Compound	Case	Method	Wiberg bond index of the Ge–N bond to the leaving group	Intrinsic atomic orbital (IAO) charge on the Ge center [e]	IAO charge q(N) of the leaving atom [e]
second intermediate in the aqueous cleavage of the Ge-N bond of Ge(OH)3-NHGeH3 (a cluster model of germanium oxynitride) by HF2⁻	3 further explicit waters, etchant at 1 mol/L, associative path; at this point: adduct	ωB97M-V/SMD//B3LYP-D4	0.44	1.72	-0.85
the fourth transition state in the aqueous cleavage of the Ge-N bond of Ge(OH)3-NHGe(OH)3 (a cluster model of the oxidised surface of a nitride of Ge) by F⁻	3 further explicit waters, etchant at 1 mol/L, associative path; at this point: Ge-N breaks	ωB97M-V/SMD//B3LYP-D4	0.04	1.76	-0.98
the second transition state in the aqueous cleavage of the Ge-N bond of Ge(OH)3-NHGe(OH)3 (a cluster model of the oxidised surface of a nitride of Ge) by F⁻	3 further explicit waters, etchant at 1 mol/L, associative path; at this point: H transfer	ωB97M-V/SMD//B3LYP-D4	0.51	1.73	-0.97
intermediate in the aqueous cleavage of the Ge-N bond of Ge(OH)3-NHGeH3 (a cluster model of germanium oxynitride) by H3PO4	3 further explicit waters, etchant at 1 mol/L, associative path; at this point: adduct	ωB97M-V/SMD//B3LYP-D4	0.50	1.69	-0.86